Calculated properties

Q: What does PBE give for a free-standing 2D crystal of ordered BiSbS1.5Te1.5?
A: The Γ-point frequency of the computational cell's topmost phonon branch is 231.8 cm⁻¹.

Task: estimate the MACE-MPA-0+D3(BJ) (machine-learned potential) result for AlGa2B3N3As3 in P-62m, no. 189.
Answer: Γ-point frequency of the computational cell's topmost phonon branch 776.4 cm⁻¹

Task: estimate the PET-MAD-S 1.6 (machine-learned potential) result for YAlSc2In2N6 in C2, no. 5.
Answer: Γ-point frequency of the computational cell's topmost phonon branch 650.5 cm⁻¹ and excess enthalpy over a mechanical mixture of Imm2 YScInN3 and Imm2 AlScInN3 19.06 meV atom⁻¹

Q: What does PET-MAD-S 1.6 (machine-learned potential) give for ordered K0.5Li0.5I0.5Br0.5 in Cm, no. 8?
A: The Γ-point frequency of the computational cell's topmost phonon branch is 234.5 cm⁻¹.

Q: What does PBE give for ordered PbHf0.5Ti0.5O3 in I4/m, no. 87?
A: The Γ-point frequency of the computational cell's topmost phonon branch is 774.5 cm⁻¹.

Q: What does PET-OMat-S (machine-learned potential) give for ordered Hf0.125Zr0.125Ti0.75Si in Cmmm, no. 65?
A: The Γ-point frequency of the computational cell's topmost phonon branch is 370.2 cm⁻¹.

Task: estimate the PBEsol+D3(BJ) result for Cd3F2BrCl3 in Fmm2, no. 42.
Answer: Γ-point frequency of the computational cell's topmost phonon branch 527.1 cm⁻¹

Task: estimate the MACE-MPA-0 (machine-learned potential) result for ordered K0.5Na1.5TeO3 in P-3, no. 147.
Answer: Γ-point frequency of the computational cell's topmost phonon branch 704.9 cm⁻¹

Task: estimate the PBE result for a free-standing 2D crystal of Hf3NbS8.
Answer: Γ-point frequency of the computational cell's topmost phonon branch 365.7 cm⁻¹

Task: estimate the PBE result for HfSnO4 in P2/c.
Answer: Γ-point frequency of the computational cell's topmost phonon branch 737.9 cm⁻¹

Task: estimate the PET-OMat-S (machine-learned potential) result for HfIn2N3 in Immm, no. 71.
Answer: Γ-point frequency of the computational cell's topmost phonon branch 453.4 cm⁻¹

Q: What does PBE give for Ti4N4SO in Cm, no. 8?
A: The Γ-point frequency of the computational cell's topmost phonon branch is 837.6 cm⁻¹, the VRH shear modulus G is 25.74 GPa and the E_VRH is 68.59 GPa.

Task: estimate the PBEsol result for YScTaNbO8 in P2, no. 3.
Answer: Γ-point frequency of the computational cell's topmost phonon branch 806.6 cm⁻¹

Q: What does PBEsol give for beta-quartz GeO2 in P6222?
A: The Γ-point frequency of the computational cell's topmost phonon branch is 1005 cm⁻¹.

Task: estimate the PBE result for PTO in R3m, no. 160.
Answer: Γ-point frequency of the computational cell's topmost phonon branch 770.6 cm⁻¹

Task: estimate the rev-vdW-DF2 result for ordered In0.25Ga0.75Sb in P-43m, no. 215.
Answer: Γ-point frequency of the computational cell's topmost phonon branch 175.4 cm⁻¹ and excess enthalpy over a mechanical mixture of F-43m InSb and F-43m GaSb 12.62 meV atom⁻¹

Q: What does PBEsol give for CaInAs in R3m, no. 160?
A: The Γ-point frequency of the computational cell's topmost phonon branch is 214.6 cm⁻¹.

Task: estimate the PET-MAD-S 1.6 (machine-learned potential) result for diamond-cubic germanium.
Answer: Γ-point frequency of the computational cell's topmost phonon branch 285.5 cm⁻¹

Task: estimate the SevenNet-0 (machine-learned potential) result for ordered AuBr0.5Cl0.5 in I41md, no. 109.
Answer: Γ-point frequency of the computational cell's topmost phonon branch 281.5 cm⁻¹ and excess enthalpy over a mechanical mixture of I41/amd AuCl and I41/amd AuBr -1.929 meV atom⁻¹

Task: estimate the r²SCAN+D3(BJ) result for silver chloride in F-43m, no. 216.
Answer: Γ-point frequency of the computational cell's topmost phonon branch 207.2 cm⁻¹

Q: What does PBEsol give for ordered Al0.75Ga0.25P0.25Sb0.75 in Amm2, no. 38?
A: The Γ-point frequency of the computational cell's topmost phonon branch is 375.8 cm⁻¹ and the excess enthalpy over a mechanical mixture of Amm2 Ga4PSb3 and Amm2 Al4PSb3 is 18.12 meV atom⁻¹.

Q: What does PBE give for Al2PSb in Cm?
A: The Γ-point frequency of the computational cell's topmost phonon branch is 405.4 cm⁻¹.

Q: What does PET-OMAD-S (machine-learned potential) give for La3ScGe4Si4 in C222, no. 21?
A: The Γ-point frequency of the computational cell's topmost phonon branch is 415.7 cm⁻¹.

Task: estimate the PET-MAD-S 1.6 (machine-learned potential) result for Sr2Pb2BiAs2Cl3 in Cm.
Answer: Γ-point frequency of the computational cell's topmost phonon branch 206.1 cm⁻¹

Task: estimate the PBEsol result for Cd4Te3Se in P-43m.
Answer: Γ-point frequency of the computational cell's topmost phonon branch 165.9 cm⁻¹ and excess enthalpy over a mechanical mixture of F-43m CdTe and F-43m CdSe 9.787 meV atom⁻¹

Task: estimate the LDA result for ordered PbSe0.75S0.25 in Pm-3m, no. 221.
Answer: Γ-point frequency of the computational cell's topmost phonon branch 103.7 cm⁻¹

Q: What does PBEsol give for ordered InAs0.25P0.5Sb0.25 in I-42m, no. 121?
A: The Γ-point frequency of the computational cell's topmost phonon branch is 298.3 cm⁻¹ and the excess enthalpy over a mechanical mixture of I-42m In4P3Sb and I-42m In4As3Sb is 7.513 meV atom⁻¹.

Task: estimate the PET-OMat-S (machine-learned potential) result for LaYBi2Se4 in P4/mmm.
Answer: Γ-point frequency of the computational cell's topmost phonon branch 160.4 cm⁻¹

Task: estimate the PET-OMAD-S (machine-learned potential) result for Sn3Ge3Se3TeS2 in Amm2, no. 38.
Answer: Γ-point frequency of the computational cell's topmost phonon branch 221.5 cm⁻¹

Q: What does PBEsol give for Al3GaP3As in Amm2?
A: The Γ-point frequency of the computational cell's topmost phonon branch is 428.1 cm⁻¹ and the excess enthalpy over a mechanical mixture of Amm2 Ga4P3As and Amm2 Al4P3As is -1.636 meV atom⁻¹.

Q: What does PBEsol give for aluminum nitride in F-43m, no. 216?
A: The Γ-point frequency of the computational cell's topmost phonon branch is 703.5 cm⁻¹.

Task: estimate the Tersoff (force field) result for Si in Cmcm.
Answer: Γ-point frequency of the computational cell's topmost phonon branch 536.1 cm⁻¹